HSE06 on r2SCAN+rVV10 geometries run on layered hexagonal (held flat) AlN with Zn on 18.8% of the cation sites and compensating vacancies on 6.25% of the N sites, stress-free, one quasi-random Al39Zn9N45 cell (remark: not checked against measurements) finished: valence-band maximum relative to that of the wurtzite phase, aligned at the anions = 0.59 eV, LUMO level relative to the wurtzite phase's LUMO, aligned at the anions = 0.00 eV
HSE06 on r2SCAN+rVV10 geometries run on rock salt ZnO with uncompensated vacancies on 6.25% of the O sites, no applied stress or strain, modeled with a Zn₄₈O₄₅ cell (remark: not checked against measurements; an electronic state is unsure) finished: valence-band maximum relative to that of the wurtzite phase, aligned at the anions = 1.61 eV, LUMO level relative to the wurtzite phase's LUMO, aligned at the anions = -0.51 eV
HSE06 on r2SCAN+rVV10 geometries run on zinc-blende Al₀.₆₇Sc₀.₃₃N doped with 6.25% Zn on the cation sublattice and compensated by 2.08% vacancies on the N sublattice, fully relaxed Al₂₉Sc₁₆Zn₃N₄₇ supercell, one special quasi-random structure (remark: not checked against measurements) finished: valence-band maximum relative to that of the wurtzite phase, aligned at the anions = -0.02 eV, LUMO level relative to the wurtzite phase's LUMO, aligned at the anions = -1.01 eV
HSE06 on r2SCAN+rVV10 geometries run on Sc-doped rocksalt GaN with 41.7% of the cation sites substituted, fully relaxed Ga₂₈Sc₂₀N₄₈ supercell, one special quasi-random structure (remark: not checked against measurements) finished: valence-band maximum relative to that of the wurtzite phase, aligned at the anions = 0.93 eV, LUMO level relative to the wurtzite phase's LUMO, aligned at the anions = 0.12 eV
HSE06 on r2SCAN+rVV10 geometries run on zinc blende GaN with Zn on 12.5% of the cation sites and Hf on 12.5% of the cation sites, stress-free, one quasi-random Ga36Zn6Hf6N48 cell (remark: not checked against measurements) finished: valence-band maximum relative to that of the wurtzite phase, aligned at the anions = -0.24 eV, LUMO level relative to the wurtzite phase's LUMO, aligned at the anions = -0.12 eV
HSE06 on r2SCAN+rVV10 geometries run on magnesium and titanium co-doped zinc blende GaN, 25 at.% Mg and 25 at.% Ti on the cation sublattice, fully relaxed Ga₂₄Mg₁₂Ti₁₂N₄₈ supercell, one special quasi-random structure (remark: not checked against measurements) finished: valence-band maximum relative to that of the wurtzite phase, aligned at the anions = 0.02 eV, LUMO level relative to the wurtzite phase's LUMO, aligned at the anions = -0.27 eV
HSE06 on r2SCAN+rVV10 geometries run on Y-doped rocksalt Al₀.₇₅Sc₀.₂₅N with 4.17% of the cation sites substituted, fully relaxed Al₃₄Sc₁₂Y₂N₄₈ supercell, one special quasi-random structure (remark: not checked against measurements) finished: valence-band maximum relative to that of the wurtzite phase, aligned at the anions = 1.18 eV, LUMO level relative to the wurtzite phase's LUMO, aligned at the anions = -0.90 eV
HSE06 on r2SCAN+rVV10 geometries run on layered hexagonal (held flat) AlN with Be on 4.17% of the cation sites and O on 4.17% of the anion sites, stress-free, one quasi-random Al46Be2N46O2 cell (remark: not checked against measurements) finished: valence-band maximum relative to that of the wurtzite phase, aligned at the anions = 1.15 eV, LUMO level relative to the wurtzite phase's LUMO, aligned at the anions = 0.33 eV